Calculated properties

tellurium dioxide (C2/c), self-trapped hole polaron / r²SCAN+rVV10 (remark: no self-trapped carrier was found) / self-trapping energy: 0.00 eV
HgCd$_{2}$SeS$_{2}$ (Cmc2$_{1}$), point defect Li$_{Hg}$ / r²SCAN+rVV10 with HSE06 band edges (remark: further charges may be stable) / (0/-1) defect level above the top of the valence band: 0.10 eV / (0/-1) defect level below the bottom of the conduction band: 1.29 eV
In2AsP (P-4m2), interstitial As / r²SCAN+rVV10 with HSE06 band edges / number of singly occupied orbitals in the +1 charge state: 0.00 / number of singly occupied orbitals in the 0 charge state: 1
magnesium zinc telluride MgZnTe$_{2}$ (P$\bar{4}$m2), point defect Tb$_{Zn}$ / r²SCAN+rVV10 with HSE06 band edges (remark: further charges may be stable; 4f levels left out) / (+1/0) defect level above the top of the valence band: 2.32 eV / (+1/0) defect level below the bottom of the conduction band: 0.23 eV
bismuth copper oxide BiCuO$_{3}$ (Pnma), (100) slab, terminated by Bi over 2 O, from the bulk band edges / r²SCAN / ionisation energy: 4.24 eV
alpha-copper gallium oxide, point defect Ga$_{Cu}$ / HSE (remark: further charges may be stable) / (+2/+1) defect level above the top of the valence band: 0.34 eV / (+2/+1) defect level below the bottom of the conduction band: 2.11 eV / (+1/0) defect level above the top of the valence band: 1.16 eV / (+1/0) defect level below the bottom of the conduction band: 1.29 eV
aluminum nitride (F$\bar{4}$3m), vanadium substitutional on Al / r²SCAN with HSE06 band edges / number of singly occupied orbitals in the +2 charge state: 0.00 / number of singly occupied orbitals in the +1 charge state: 1 / number of singly occupied orbitals in the 0 charge state: 2
Ti$_{2.2}$Mn$_{0.8}$AlC (Pm$\bar{3}$m), substitutionally disordered alloy / r²SCAN / average nearest-neighbor distance d(Ti–C): 2.08 Å / average nearest-neighbor distance d(Mn–C): 2.01 Å
BaTi$_{2}$As$_{2}$O (P4/mmm) / r²SCAN / ΔE$_{f}$: -1.82 eV atom⁻¹
gallium(III) nitride, diffusion of Ga-site Mg via Ga vacancies, charge state -4 / RPA+ on HSE06's orbitals (remark: The guest and the vacancy have formal charges of one sign, so they may repel, and be kept together only by the definition; this method missed its lab check) / ΔE$_{m}$ for migration in the (0 0 1) plane: 2.26 eV
Sr2MgN2 (Ibam), (010) surface, ending in Sr over N, from the bulk band edges / r²SCAN / ionisation energy: 2.16 eV
cesium silver hafnium telluride CsAgHfTe$_{3}$ (P2$_{1}$/m), point defect Co$_{Hf}$, in the growth limit that most favours this defect / r²SCAN+rVV10 with HSE06 band edges (remark: further charges may be stable) / formation energy at the VBM for charge state +1: 1.94 eV / formation energy at the VBM for charge state 0: 1.50 eV / formation energy at the VBM for charge state -1: 1.71 eV / formation energy at the VBM for charge state -2: 2.24 eV / formation energy at the VBM for charge state -3: 3.38 eV
Zr5Sb3P (P63/mcm), (10-10) surface, ending in Sb over Zr / r²SCAN / Δz of surface Sb (positive away from the slab center): 0.12 Å
Cr3Si-type Mo$_{3}$Sn(110) slab, terminated by half a plane of Sn over Mo / r²SCAN / workfunction: 4.52 eV
lutetium pyrogermanate (P$\bar{1}$), point defect Lu$_{Ge}$, Wyck. 2i, x/a = 0.23, y/b = 0.94, z/c = 0.35 / r²SCAN with HSE06 band edges / number of singly occupied orbitals in the +2 charge state: 1 / number of singly occupied orbitals in the +1 charge state: 0.00 / number of singly occupied orbitals in the 0 charge state: 1 / number of singly occupied orbitals in the -1 charge state: 0.00
cubic lanthanum(III) oxide, point defect S$_{O}$ / HSE (remark: further charges may be stable) / (+4/+2) defect level above the top of the valence band: 1.31 eV / (+4/+2) defect level below the bottom of the conduction band: 3.64 eV / (+2/0) defect level above the top of the valence band: 1.80 eV / (+2/0) defect level below the bottom of the conduction band: 3.14 eV / (0/-1) defect level above the top of the valence band: 4.56 eV / (0/-1) defect level below the bottom of the conduction band: 0.39 eV
CdIn$_{2}$GeAs$_{4}$ (I$\bar{4}$2m), point defect V$_{As}$ / DD-RSH-CAM / (+1/0) defect level above the top of the valence band: 0.48 eV / (+1/0) defect level below the bottom of the conduction band: 0.06 eV
As$_{2}$Te$_{3}$O$_{11}$(010) slab (P$\bar{1}$), terminated by O (out of AsTeO) over O, O, AsTe (out of AsTeO) and O / r²SCAN+rVV10 / surface energy σ: 0.48 J/m^2
In2Se3 (Imm2), Zr on In's site / HSE / (+1/0) defect level above the top of the valence band: 1.12 eV / (+1/0) defect level below the bottom of the conduction band: 0.01 eV
silver indium gallium selenide Ag$_{2}$InGaSe$_{4}$ (I$\bar{4}$), point defect V$_{Se}$, in the growth limit that most favours this defect / r²SCAN+rVV10 with HSE06 band edges (remark: further charges may be stable) / formation energy at the VBM for charge state +2: 1.11 eV / formation energy at the VBM for charge state 0: 1.63 eV / formation energy at the VBM for charge state -1: 2.75 eV / formation energy at the VBM for charge state -2: 4.24 eV
V0.25Ti0.75O2 (Pnma), random alloy / r²SCAN+U / average nearest-neighbor distance d(V–O): 1.94 Å / average nearest-neighbor distance d(Ti–O): 1.97 Å
ZnSc$_{2}$S$_{4}$ thiospinel, point defect Sc$_{Zn}$, in the growth limit that most favours this defect / r²SCAN with HSE06 band edges / formation energy at the VBM for charge state +1: -1.19 eV / formation energy at the VBM for charge state 0: 0.37 eV
iron silicide FeSi$_{64}$ (P$\bar{4}$3m), (110) slab, terminated by 16 Si over FeSi$_{16}$, from the bulk band edges / HSE / ionisation energy: 5.27 eV
barium nickel nitride Ba$_{8}$Ni$_{6}$N$_{7}$ (C2/c), (11$\bar{1}$) slab, terminated by Ni (out of BaNi) over half a plane of Ba, Ba (out of BaNi) and N / r²SCAN / surface energy σ: 0.78 J/m^2
strontium ruthenium oxide SrRuO$_{4}$ (I4$_{1}$/a), (001) slab, terminated by 2 O over SrRu, from the bulk band edges / HSE / conduction band minimum below the vacuum level: 4.27 eV
yttrium nickel aluminum germanide Y$_{3}$NiAl$_{3}$Ge$_{2}$ (P$\bar{6}$2m), (10$\bar{1}$0) slab, terminated by Y over Ge / r²SCAN / direction-averaged surface stress (tensile positive): 1.5 N/m
barium silver zirconium fluoride BaAgZr$_{2}$F$_{11}$ (I4$_{1}$/a), point defect V$_{Ag}$ (q = 0), Ag-rich chemical potentials / r²SCAN / formation energy before relaxation: 1.35 eV
RhSbS(100) slab (P2$_{1}$3), terminated by SbS over Rh / r²SCAN / surface energy σ: 1.05 J/m^2
vanadium aluminum carbide MAX phase(10$\bar{1}$0) slab (P6$_{3}$/mmc), terminated by Al (out of V$_{2}$Al) over 2 V (out of V$_{2}$Al) and 2 C / r²SCAN / surface energy σ: 2.31 J/m^2
strontium manganese antimonide SrMn$_{2}$Sb$_{2}$ (P$\bar{3}$m1), (10$\bar{1}$1) slab, terminated by Mn over Sb, from the bulk band edges / HSE / conduction band minimum below the vacuum level: 2.91 eV
lanthanum vanadium oxide LaV$_{3}$O$_{9}$ (P2$_{1}$/m), (001) slab, terminated by 2 O over VO, from the bulk band edges / HSE / ionisation energy: 8.68 eV
D022 NbNi$_{3}$(112) slab, terminated by NbNi$_{3}$ over NbNi$_{3}$ / r²SCAN / direction-averaged surface stress (tensile positive): 3.2 N/m